First-principles data

* ZnSe [No. 8]: DD-RSH-CAM calculated widest band gap in the vicinity of the Fermi level 2.884 eV, calculated HOMO-LUMO gap 2.884 eV; vs measured: ZnSe (F-43m): band gap 2.7 eV (bulk)